Computed values

CdZn2Te3 (Cmc21); revM11; computed band gap 6.24 eV